DFT results

Q: What does PBEsol give for monoclinic CsC2O2 in C2/m, No. 12?
A: The theoretical lowest direct bandgap is 2.743 eV.

Q: What does PBEsol give for monoclinic Cu2AlGaCl8 in C2, No. 5 (remark: doubtful)?
A: The directionally averaged hole effective mass (harmonic mean) is 5.065 m₀.

Task: estimate the PBEsol result for orthorhombic Ti4Ru3Ag in Pmmm, No. 47.
Answer: formation energy from the elements -0.5 eV/atom

Q: What does r2SCAN give for MgCu2SiTe3Se in Cm (remark: doubtful)?
A: The conduction-band effective mass is 0.35 m₀.

Q: What does PBEsol give for trigonal SnSi3Ge4 in P3m1, No. 156 (at 1 gigapascals)?
A: The average volume per atom is 23 A^3/atom.

Q: What does PET-OMat-S (machine-learned potential) give for trigonal Ca3Ag2Zn2P4 in P-3m1, No. 164?
A: The C44 is 32.08 GPa, the Poisson's ratio (Voigt–Reuss–Hill average) is 0.261, the polycrystalline longitudinal elastic wave velocity v_l is 5.112 km/s, the polycrystalline transverse sound velocity is 2.906 km/s and the θ_D^el is 350.7 K.

Q: What does PBEsol give for orthorhombic Ti3MoRu4 in Pmmm, No. 47?
A: The θ_D^el is 430.6 K.

Q: What does HISS give for GaInAl2O6 in P-3m1 (on the lattice of ScInAl2O6)?
A: The theoretical lowest direct bandgap is 5.450 eV.

Q: What does r2SCAN+rVV10 give for rhombohedral SnSb2S2Te2 in R3m, No. 160 (remark: doubtful: the gap is so narrow that the bands may be crossed or inverted)?
A: The theoretical lowest direct bandgap is 0.136 eV.

Task: estimate the PBEsol result for orthorhombic Ca2Pt5AuAl4 in Cmmm, No. 65 (-0.75% [001] uniaxial strain) (remark: doubtful).
Answer: density of states N(E) averaged over approximately E_F ± 0.4 eV 0.297 states/eV per atom

Task: estimate the r2SCAN result for monoclinic GaAlBSb3 in Cm, No. 8.
Answer: average volume per atom 25 A^3/atom

Task: estimate the r2SCAN result for tetragonal IrPt3 in P4/mmm, No. 123 (remark: doubtful).
Answer: density of states N(E) averaged over approximately E_F ± 0.2 eV 1.483 states/eV per atom